Compound  Space group  System  Theory  Remark  Result
tetragonal La2RuSe  P4/mmm, tetragonal  -  HSE  -  density of states within about 0.2 eV of the Fermi energy 0.308 states/eV per atom; Hill shear modulus 31.19 GPa; Young's modulus E in the Hill approximation 81.37 GPa; elastic constant C11 90.78 GPa; elastic constant C12 69.84 GPa; elastic constant C13 33.93 GPa
cubic CdRuNiPb  F-43m, cubic  -  HSE  -  volume 16.3 A^3/atom
tetragonal Co2IrSi3  P4/mmm, tetragonal  -  GGA-PBEsol  -  heat of formation -0.47 eV atom⁻¹
tetragonal Cu2ZnBr4  P-42m, tetragonal  -  HSE  -  minimum optical phonon frequency ω_min at the Γ point (imaginary modes negative) 46.82 cm-1
CsRbBr2  P-3m1  2 + 2 superlattice  WC  -  volume 43.3 A^3/atom
BaInPdCd  R3m  -  GGA-PBEsol  -  B_0 45 GPa
cubic Cd3Sn  Pm-3m, cubic  -  LDA  -  calculated bandgap 0.00 eV
tetragonal Ta4AlW5  P4/mmm, tetragonal  -0.5% biaxial strain parallel to (001)  r²SCAN  without LO-TO splitting  ω_max(Γ) 354 cm-1
2H-YCuO2  P63/mmc  +1.6% biaxial strain in the (10-10) plane  PET-OMat-S (machine-learned potential)  -  average lattice thermal conductivity at room temperature 16.45 W m⁻¹ K⁻¹; in-plane (⊥ c) lattice thermal conductivity at room temperature 13.08 W m⁻¹ K⁻¹; lattice contribution to the c-axis thermal conductivity at room temperature 23.18 W m⁻¹ K⁻¹; average lattice thermal conductivity of the isotopically pure crystal at room temperature 16.57 W m⁻¹ K⁻¹
monoclinic Sn2GePb5  Pm, monoclinic  +1.5% biaxial strain parallel to (001)  HSE  -  volume 38.4 A^3/atom
orthorhombic AlSn3Cu2  Fmm2, orthorhombic  -  r²SCAN  -  volume 19.1 A^3/atom
tetragonal Li2TlAlSe4  I-4, tetragonal  -3% biaxial strain parallel to (001)  MS2  -  volume 24.3 A^3/atom
rhombohedral Ca2Pd3Si  R-3m, rhombohedral  -1% biaxial strain parallel to (11-20)  optB88-vdW  -  density of states within about 0.2 eV of the Fermi energy 0.339 states/eV per atom; energy difference ΔE with respect to the unstrained lattice 2.122 meV atom⁻¹; avg. in-plane stress (+ = tension) -1.938 GPa
monoclinic YGa2AlN4  Pm, monoclinic  -  r²SCAN  -  calculated direct gap E_g,dir 2.242 eV
Al3GaC2O2  Fmm2  +0.8% uniaxial strain along [010]  r²SCAN  -  unit-cell parameter a 6.557 Å; b-axis lattice constant 6.680 Å; cell parameter along the c axis 8.367 Å; density 3.746 g/cm³; mean NN distance 1.914 Å; minimum distance from Ga to its nearest neighbors 1.905 Å
trigonal Al3BN2As2  P3m1, trigonal  -  GGA-PBEsol  -  density of states within about 0.2 eV of the Fermi energy 0.155 states/eV per atom; Hill shear modulus 60.27 GPa; Young's modulus E in the Hill approximation 155.1 GPa; elastic constant C11 207.6 GPa; elastic constant C12 59.85 GPa; elastic constant C13 77.31 GPa